Simulation summary

We ran r2SCAN+rVV10 on the added Ga atom (originally bonded to 6 F) carrying 1 PMe3 on GaF3(01-12) with one added GaF3 unit (2.01 nm² cell) (remark: a state may be metastable) and found that its q_Bader(Ga) is 1.77 e, its sum of the Bader charges of the ligands is 0.62 e, its Δz(Ga), outward positive is 0.71 angstrom, its minimum bond length of the Ga atom to the surface is 1.83 angstrom and its number of surface bonds retained by the Ga atom is 2.